First-principles data

MgZn4Se4Te (space group C2)
functional: HSE06
lattice constant a: 5.838 Å
lattice constant b: 29.19 Å
lattice constant c: 4.127 Å
density: 4.870 g/cm³
mean distance to the nearest neighbour: 2.508 Å
mean distance from Te to its 4 nearest neighbours: 2.618 Å

CuSiO3 (copper metasilicate) (space group Pmma), Mo-on-Cu substitution, 1 in 6
functional: r2SCAN+rVV10
remark: not the ground state
lattice constant a: 8.771 Å
lattice constant b: 2.836 Å
lattice constant c: 4.659 Å
mean distance from the doped site to its 4 nearest neighbours: 2.001 Å
change in volume per atom: 3.453 %

TiAu4 (space group C2/m), Ga-on-Au substitution, 1 in 24
functional: r²SCAN
lattice constant a: 9.137 Å
lattice constant b: 4.041 Å
lattice constant c: 6.463 Å
mean distance from the doped site to its 12 nearest neighbours: 2.862 Å
change in volume per atom: -0.140 %

Ag2SnGeTe4 (space group Fmm2)
functional: r²SCAN
lattice constant a: 8.603 Å
lattice constant b: 10.26 Å
lattice constant c: 11.82 Å

CaPdGa2Ge (space group I4mm)
functional: r²SCAN
lattice constant a: 4.110 Å
lattice constant c: 11.31 Å

CoNi3 (space group I4/mmm)
functional: r²SCAN
lattice constant a: 3.466 Å
lattice constant c: 14.09 Å
density: 9.218 g/cm³
mean distance to the nearest neighbour: 2.451 Å
mean distance from Co to its 12 nearest neighbours: 2.465 Å

orthorhombic MgSiN2 (space group Pna21), Be substituting for Si, 1 in 8
functional: r²SCAN
lattice constant a: 5.315 Å
lattice constant b: 6.408 Å
lattice constant c: 4.971 Å
mean distance from the doped site to its 4 nearest neighbours: 1.770 Å
change in volume per atom: 0.039 %

Ti2Ag (space group I4/mmm), Y substituting for Ag, 1 in 9
functional: r²SCAN
lattice constant a: 2.904 Å
lattice constant c: 12.48 Å
mean distance from the doped site to its 12 nearest neighbours: 3.008 Å
change in volume per atom: 2.707 %

LiMn3S4F2 (space group P-3m1), P-on-S substitution (3-fold site), 1 in 12
functional: rVV10
lattice constant a: 3.424 Å
lattice constant c: 15.86 Å
mean distance from the doped site to its 3 nearest neighbours: 2.376 Å
change in volume per atom: -0.028 %

BaHf2O5 (space group C2/m), S-on-O substitution (site 5 of 8), 1 in 30
functional: r²SCAN
lattice constant a: 18.29 Å
lattice constant b: 4.103 Å
lattice constant c: 9.918 Å
mean distance from the doped site to its nearest neighbour: 2.378 Å
change in volume per atom: 1.503 %

CsYMnBr6 (space group P312)
functional: r²SCAN
lattice constant a: 7.104 Å
lattice constant c: 8.208 Å

KNa2ScBr6 (space group R3)
functional: HSE06
lattice constant a: 7.446 Å
lattice constant c: 20.28 Å